amorphous Al2O3 between Mo(110) electrodes with 6.2 more O per nm², model's 3 Mo atoms bonded to nine Mo and two O in the electrode in a stack
functional: PBEsol on r²SCAN geometries
remark: atoms' shifts narrowly missed their lab check; one small model of the interface; the stack has a lower, rebuilt form
average initial-state Mo 3d chemical shift from the mean binding energy in the electrode interior: 0.17 eV
lowest Mo 3d binding energy shift in the initial-state approximation, relative to the average binding energy in the electrode interior: 0.12 eV
maximum initial-state Mo 3d core-level shift relative to the mean line inside the electrode: 0.23 eV